Simulation summary

According to DFT (r2SCAN), an O atom (of a hydroxyl; neighbours In at 2.18 Å (which has 5 O), In at 2.26 Å (6 O), In at 2.26 Å (6 O); H at 1.032 Å; 1.03 Å from the defect) at interstitial H (charge +1; as a hydroxyl; nearest metals In at 2.4 Å, Zn at 2.5 Å, In at 2.6 Å, In at 2.7 Å and In at 3.0 Å) in amorphous oxide with a metal composition of In:Ga:Zn = 5:1:6 (remark: not checked against measurements; a learned potential made the glass; without the cell's charged background, about 0.2 eV higher per unit of positive charge; with the core hole its sign may differ) has an initial-state O 1s binding energy relative to the average for oxygen in the defect-free film of 0.24 eV and an O 1s binding energy shift in the initial-state approximation, relative to the same atom without the defect of 0.90 eV.
At the r2SCAN+rVV10 level, a t-ZrO2 (101) slab in vacuum (P42/nmc, 6 cation layers) (indexed on a 3.6 × 3.6 × 5.2 Å cell, bare, doped with 1 Hf for Zr per 45 Å² cell, dopants in the second cation layer) (remark: not checked against measurements) shows an average change in bond vectors upon doping, cation layer 1 counted from the surface near the dopants of 0.05 Å, an average change in bond vectors upon doping, cation layer 2 counted from the surface near the dopants of 0.02 Å, an average change in bond vectors upon doping, cation layer 3 counted from the surface near the dopants of 0.01 Å, an average change in bond vectors upon doping, cation layer 4 counted from the surface near the dopants of 0.00 Å, an average change in bond vectors upon doping, cation layer 5 counted from the surface near the dopants of 0.00 Å and an average change in bond vectors upon doping, cation layer 6 counted from the surface near the dopants of 0.01 Å.
According to optB88-vdW//rev-vdW-DF2, the conversion of adsorbed CH3CH2OH to adsorbed CH3CHOH plus adsorbed hydrogen on Ru(0001) covered beforehand by 1.3 DMPD per nm² (1.59 nm² cell, dmpd: 2,4-dimethylpentadienyl) (remark: the same calculation in rev-vdW-DF2 missed its lab check on clean surfaces' barriers) has an activation energy from the adsorbed reactant of 0.78 eV and a reverse Ea relative to isolated adsorbed products of 0.80 eV.
According to LAK on r2SCAN geometries, an H atom (of a hydroxyl; nearest O at 0.974 and 2.07 Å; its O has Ga at 1.89 Å (which has 4 O), Ga at 2.03 Å (6 O)) at interstitial H (charge +1; as a hydroxyl; nearest metals Ga at 2.3 Å, Ga at 2.5 Å, Ga at 2.5 Å, Ga at 2.7 Å and Ga at 3.2 Å) in amorphous In-Ga mixed oxide with a molar In-to-Ga ratio of 1:5 (remark: such values missed their lab check, which had only other elements; a learned potential made the glass) has a ²H C_Q of 0.265 MHz and an asymmetry parameter of the nuclear quadrupole interaction of 0.10.
At the DFT-LDA level, polar orthorhombic (Pca21) HfO2 with Nd on 6.25% of the cation sites and compensating vacancies on 1.56% of the O sites ((111) film at +2% biaxial strain, one quasi-random Hf30Nd2O63 cell, uniform polarization reversal through the tetragonal structure) (remark: not checked against measurements; the tetragonal structure is no minimum here, so the path may pass by others) shows a ΔEsw (switching barrier) of 54.3 meV per formula unit, a relative energy of the reversed state (initial state = 0, dopants not redistributed) of 25.6 meV per formula unit and a Ps = ΔP/2 along the c axis of 46.5 μC cm⁻².
At the r2SCAN on r2SCAN+rVV10 geometries level, a t-ZrO2 (101) slab in vacuum (P42/nmc, 6 cation layers) (indexed on a 3.6 × 3.6 × 5.2 Å cell, 1×2 cell, bare, doped with 1 Si for Zr per 91 Å² cell, dopants in the second cation layer) (remark: the same calculation in r2SCAN+rVV10 missed its lab check) shows a segregation energy relative to the film center (negative = favorable) of -0.271 eV per Si.
At the HISS level, Mg on Ga's site next to a vacancy of N in wurtzite GaN (P63mc) (net spin 0 μB at charge +2 and 1 μB at charge +1) (remark: one charge is never the lowest (negative U); such values missed their lab check) shows an emission FWHM at 0 K for electron capture in charge state +2 of 0.43 eV.
According to DFT (r2SCAN), an O vacancy (charge +1; the missing O was bonded to 2 Ga and 1 Zn; nearest metals Ga at 1.6 Å, Zn at 1.8 Å, Ga at 3.1 Å, Zn at 3.3 Å and Ga at 3.5 Å) in amorphous Ga-Zn mixed oxide with a molar Ga-to-Zn ratio of 2:1 (remark: not checked against measurements; a learned potential made the glass; this form is never the stable one in HSE06) has a square root of the second central moment of the full EPR spectrum due to In, Ga and H hyperfine interactions of 90.1 mT, an RMS field spread σB of the whole In, Ga and H EPR hyperfine pattern about its center of gravity (largest single-nucleus contribution excluded) of 4.7 mT and a participation ratio (PR) of the spin density as a fraction of a roughly 170-atom cell of 0.034.
At the HSE06 on r2SCAN geometries level, an In atom (bonded to 5 O; 2.48 Å from the defect) at an O vacancy (charge +2; the missing O was bonded to 3 In and 1 Zn; nearest metals In at 2.3 Å, In at 2.5 Å, In at 2.6 Å, In at 2.8 Å and Zn at 2.9 Å) in amorphous In-Zn mixed oxide with a molar In-to-Zn ratio of 2:1 (remark: such values missed their lab check, which had only other elements; a learned potential made the glass; includes a lasting rearrangement of the glass) shows a ¹¹⁵In NMR quadrupolar coupling parameter C_Q of -198 MHz.
According to DFT (r2SCAN), an In atom (bonded to 5 O; 3.41 Å from the defect) at two interstitial H from a split H2 (charge 0; as one H on metal and a hydroxyl; the metals nearest to either H are Zn at 1.6 Å, Zn at 1.7 Å, Zn at 2.5 Å, Zn at 2.5 Å and In at 2.7 Å) in amorphous In-Zn mixed oxide with a molar In-to-Zn ratio of 1:3 (remark: such values missed their lab check, which had only other elements; a learned potential made the glass; includes a lasting rearrangement of the glass) has a ¹¹⁵In NMR quadrupolar coupling parameter C_Q of 226 MHz and an asymmetry parameter of the nuclear quadrupole interaction of 0.77.
According to DFT (r2SCAN), Nb (Im-3m, #229) (in shear on (112) along [11-1], other stresses relaxed) has a strain perpendicular to the slip plane at a shear strain of 1.4% of 0.6 % and a strain perpendicular to the slip plane at a shear strain of 3.5% of 1.3 %.
At the DFT (r2SCAN) level, a Zn atom (bonded to 4 O; 3.70 Å from the defect) at an O vacancy (charge +2; the missing O was bonded to 1 In and 2 Ga; nearest metals Ga at 1.8 Å, In at 2.4 Å, Ga at 2.7 Å, Ga at 3.2 Å and In at 3.6 Å) in amorphous oxide with a metal composition of In:Ga:Zn = 1:1:2 (remark: not checked against measurements; a learned potential made the glass; without the cell's charged background, about 0.2 eV higher per unit of positive charge; with the core hole its sign may differ) shows an initial-state Zn 1s binding energy relative to the average for zinc in the defect-free film of 0.04 eV and a Zn 1s binding energy shift in the initial-state approximation, relative to the same atom without the defect of 0.14 eV.
At the DFT (r2SCAN) level, a defect pair of magnesium on the silicon site and germanium on the silicon site in β-N4Si3 (charge -1, Cs symmetry, local vibrational mode: the highest of 2, mostly of atoms other than the defect's Mg) shows a squared amplitude of the normalised mass-weighted eigenvector on one N atom at a distance of 1.91 Å from the defect Mg of 0.41 and a squared amplitude of the normalised mass-weighted eigenvector on one N atom at a distance of 1.92 Å from the defect Mg of 0.33.
At the hybrid DFT (HSE06) level, a defect pair of titanium on the hafnium site and phosphorus on the silicon site in hafnon (HfO4Si) (charge -2, spin 1/2, about C1 symmetry, nucleus: Ti with 7 O at 2.05 to 2.55 Å, part of the defect and with the most spin) (remark: transition-metal guests' couplings missed their lab check; much of the isotropic part may be the PAW potential's error; the orbital term is left out, and may be large) shows a principal value of A(⁴⁷Ti) with the smallest magnitude of 23.9 MHz, an intermediate-magnitude principal value of the ⁴⁷Ti hyperfine tensor of 36.2 MHz, a largest-magnitude principal value of the ⁴⁷Ti hyperfine tensor of 85.2 MHz and a core-polarization contribution to the ⁴⁷Ti isotropic hyperfine coupling of 64.1 MHz.
According to rev-vdW-DF2, SiH3CH3 on the Si-precovered (14.5 atoms nm⁻²), Si-terminated tetragonal WSi2(112) surface (1.24 nm² cell) (remark: this method missed its lab check on clean surfaces; the surface itself rearranges; the layer rearranges into a lower form than its reference; an adsorbed state may be short-lived; the search may have missed a lower arrangement of the layer) has a ΔE_ads (negative for stable adsorption) of -0.56 eV and a shift in adsorption energy vs. the clean surface (positive if weaker) of -0.24 eV.
At the PBE0-D3(BJ) on r2SCAN+rVV10 geometries level, the reaction Ge-Ge + H2 → Ge-H + H-Ge of one molecule with one Ge-Ge bond in glassy GeSe (at one 2.55 Å bond picked as typical, with the attacked Ge bonded to 2 Se and 2 Ge, and the leaving Ge to 3 Se and 1 Ge at angles of 105°, 115° and 132° to the bond) (remark: not checked against measurements; a learned potential made the glass; includes a lasting rearrangement of the glass) shows a ΔE(free molecule + empty glass → pre-reaction complex) of 0.37 eV.